DFT results

[r²SCAN] lead germanide Pb2Ge [#225]: average volume per atom = 30.5 A^3/atom